DFT results

With HSE06 hybrid DFT, we obtain for Cr2ZrS4 [C2/m, no. 12] (remark: doubtful: it includes the strain energy of another functional's geometry) a ΔHf of -1.20 eV per atom.
With PET-OMat-S (machine-learned potential), we obtain for TaPt3Ni [C2/c, no. 15] a ΔHf of -0.54 eV per atom.
With TM, we obtain for SrRhBi [P21/m] (remark: doubtful: it includes the strain energy of another functional's geometry) a ΔHf of -0.46 eV per atom.
With LAK, we obtain for Ca4CdHg3Ge4 [I-42m, no. 121] (remark: doubtful: it includes the strain energy of another functional's geometry) a ΔHf of -0.20 eV per atom.
With GGA-PBEsol, we obtain for Ge2Mg2Se2STe [Cm, no. 8] a ΔHf of -0.67 eV per atom.
With GGA-PBEsol, we obtain for Nb4AgSnC2 [P-6m2, no. 187] a ΔHf of -0.41 eV per atom.
With PET-OMAD-S (machine-learned potential), we obtain for CaAuBiSe3 [P21/m] a ΔHf of -0.75 eV per atom.
Calculations on BaGdO2 [R-3m, no. 166] with r2SCAN meta-GGA yield a ΔHf of -3.00 eV per atom.
Calculations on CsSn2Br5 [I4/mcm, no. 140] with GGA-PBEsol yield a ΔHf of -1.21 eV per atom.
Calculations on Ca2La2Ir8As5P3 [Imm2] with OFR2 (remark: doubtful: it includes the strain energy of another functional's geometry) yield a ΔHf of -0.74 eV per atom.
With r2SCAN+D3(BJ), we obtain for Na2Li2V4Se5S3 [Cm, no. 8] (remark: doubtful: it includes the strain energy of another functional's geometry) a ΔHf of -1.16 eV per atom.
Calculations on Zr4Ni8AlGaSb2 [C2/m, no. 12] with r2SCAN+rVV10 yield a ΔHf of -0.62 eV per atom.
Calculations on V5RuFe4 [P4/mmm, no. 123] with TM (remark: doubtful: it includes the strain energy of another functional's geometry) yield a ΔHf of -0.16 eV per atom.
With PET-MAD-S 1.6 (machine-learned potential), we obtain for NaAgZnCdIn2S6 [Pm, no. 6] a ΔHf of -0.84 eV per atom.
Calculations on Cs2Cd2OSe2 [C2/m, no. 12] with r2SCAN meta-GGA yield a ΔHf of -1.20 eV per atom.
With PET-MAD-S 1.6 (machine-learned potential), we obtain for Ta3Nb3S8 [Pm, no. 6] a ΔHf of -1.27 eV per atom.
With TM, we obtain for KNaTl2Cl8 [I-4, no. 82] a ΔHf of -1.21 eV per atom.
With GGA-PBEsol, we obtain for AgCd2GaTe4 [Pm, no. 6] a ΔHf of -0.25 eV per atom.
Calculations on Pb8Se5S [C2/m, no. 12] with DFT-LDA (remark: doubtful: it includes the strain energy of another functional's geometry) yield a ΔHf of -0.40 eV per atom.
Calculations on Pb2FeNbO6 [Fm-3m, no. 225] with HSE06 hybrid DFT yield a ΔHf of -1.86 eV per atom.
Calculations on Cd2HgZn3Te6 [P31m, no. 157] with MACE-MPA-0 (machine-learned potential) yield a ΔHf of -0.42 eV per atom.
Calculations on ZrVS4 [Pc] with OFR2 (remark: doubtful: it includes the strain energy of another functional's geometry) yield a ΔHf of -1.23 eV per atom.
Calculations on Co2AuAgSn4 [C2/m, no. 12] with GGA-PBEsol yield a ΔHf of -0.11 eV per atom.
Calculations on Au2Ag7 [P-62m, no. 189] with HSE06 hybrid DFT (remark: doubtful: it includes the strain energy of another functional's geometry) yield a ΔHf of 0.00 eV per atom.
With MACE-MPA-0 (machine-learned potential), we obtain for GeSeTe [P3m1, no. 156] (remark: doubtful: it includes the strain energy of another functional's geometry) a ΔHf of -0.05 eV per atom.
Calculations on CoPdZn2 [P4/mmm] with r2SCAN meta-GGA yield a ΔHf of -0.22 eV per atom.
With PET-MAD-S 1.6+D3(BJ) (machine-learned potential), we obtain for RbHS [P21/m] a ΔHf of -0.96 eV per atom. Measurements on RbHS (R-3m) find a formation enthalpy of -62.4 kcal/mol, or -0.902 eV/atom (298 K).
With HSE06 hybrid DFT, we obtain for CuInSnTe2Se2 [P1] a ΔHf of -0.41 eV per atom.
Calculations on InAl3P2SbAs [Cm, no. 8] with DFT-LDA yield a ΔHf of -0.36 eV per atom.
Calculations on WC-type RuB with GGA-PBEsol yield a ΔHf of -0.36 eV per atom.
With HSE06 hybrid DFT, we obtain for FeCo2Ni2 [I4mm] (remark: doubtful: it includes the strain energy of another functional's geometry) a ΔHf of -0.05 eV per atom.
With GGA-PBEsol, we obtain for Li2ZnSi [F-43m, no. 216] a ΔHf of -0.28 eV per atom.